Computed values

When the reaction Ru(tmm)(CO)3 → Ru(tmm)(CO)3* (between the inhibitors; Ru(tmm)(CO)3 = tricarbonyl(trimethylenemethane)ruthenium) at a full inhibitor layer of butyl(dimethylamino)dimethylsilane (bound by SiMe2(nBu)(NMe2) → SiC8H20N* + ½ H2; 1.9 per nm²) on clean (0001) surface of ruthenium (lateral cell area: 1.57 nm²) is calculated with r²SCAN+rVV10 (remark: not checked against measurements; the inhibitors move aside, over an unknown barrier; the top may be a constrained point on the way into the layer), the apparent barrier (transition state vs. separated reactants) is -0.08 eV and the reaction barrier from the adsorbed state is 0.23 eV.